Calculated properties

A free-standing 2D crystal of ordered GeSe0.5S0.5 was studied in GGA-PBE, where its CBM depth below vacuum equals 3.36 eV.
Within HSE, a sheet of Ge4SSe3 is found to have a CBM depth below vacuum of 3.11 eV.
chalcopyrite AgGaS2(110) surface in I-42d (film thickness 10.2 Å) was studied in GGA-PBE, where its CBM depth below vacuum equals 4.36 eV.
Within WC, tetragonal AgInSe2(100) surface in P4/nmm (film thickness 7.9 Å) is found to have a CBM depth below vacuum of 4.47 eV.